Calculations on O interstitial in an amorphous In-Zn mixed oxide (In:Zn = 1:1 by moles of metal) (site forming a peroxide in charge state 0, one O bonded to Zn (2.02 Å) and In (2.24 Å), the other to two In (2.19 and 2.32 Å), Fermi level at the CBM, relative to ½O2) with HSE06 (remark: a learned potential made the glass; not checked against measurements, and a related check on crystals missed; one site in one model; includes a lasting rearrangement of the glass) yield an E^f (q = 0) of 0.35 eV and an E^f (q = -2) of -0.40 eV.